DFT results

compound & symmetry & system & theory & remark & result & experiment \\
\hline
Y2HfZrN4 & P2/m & point defect V(Y)⁰ (site 1 of 2), 64-atom simulation cell & DFT (LDA) & doubtful & N(E) within ~0.4 eV of E_F 0.185 states/eV per atom & - \\
Pt4Cu & C2/m & - & HISS & doubtful: the average over energy may be far from the value at the Fermi level itself, and can even change the other way & N(E) within ~0.4 eV of E_F 0.514 states/eV per atom & - \\
Y3Ag2Al & P-3m1 & - & DFT-PBEsol & - & N(E) within ~0.2 eV of E_F 0.768 states/eV per atom; G_Hill 27.75 GPa; modulus of elasticity (Hill average) 73.87 GPa; elastic tensor component C11 112.0 GPa; elastic tensor component C12 61.12 GPa; elastic tensor component C13 45.20 GPa & - \\
Ga2O3 & Pbcn & - & TM & doubtful: it includes the strain energy of another functional's geometry & E_f -1.93 eV/atom & Ga2O3 (C2/m): formation enthalpy = -1080 kJ/mol (298 K) \\